Simulation summary

When BaPbCl2F2 (P4mm) is calculated with HSE06, the calculated bandgap is 5.1 eV.